Formula; Case; Functional; Remark; Lowest principal value of the elastic dipole (positive if it expands the crystal) (charge +2, Fermi level at the valence band top) [eV]; Middle principal value of the elastic dipole (positive if it expands the crystal) (charge +2, Fermi level at the valence band top) [eV]; Highest principal value of the elastic dipole (positive if it expands the crystal) (charge +2, Fermi level at the valence band top) [eV]
4H-silicon carbide; Mn interstitial (Mn_i), in the lowest-lying minimum on its diffusion path; DFT-PBEsol; "the supercell may bias an open shell's anisotropy; not checked against measurements"; 9.8; 18.9; 18.9